Within r2SCAN meta-GGA, H-decorated O vacancy near the interface of amorphous HfO2 on amorphous SiO2 (interface model 2) (z = 1.0 Å into amorphous HfO2, with z = 0 at interface 1) (remark: one site in one model; a lower structure may be missing; the passivant doesn't stay bonded at the defect; a nearby site is lower; a lower state of another sort isn't counted; its depth differs with its charge; not checked against measurements) is found to have an E_b(H) at E_F = E_V of a-HfO2 (vs. free H atom, E_b > 0 means bound) of 4.84 eV.